Simulation summary

Tl3Sr2YO8 in P21/m (partner: Pt(111)) was studied in a learned potential, on a structure that it relaxed and DFT didn't, where its work of adhesion to Pt(111) by a learned potential, on a structure that it relaxed and DFT didn't equals 2.14 J/m², its wetting ratio with Pt(111) by a learned potential, on a structure that it relaxed and DFT didn't equals 0.49 and its energy of the interface with Pt(111) by a learned potential, on a structure that it relaxed and DFT didn't equals 1.19 J/m².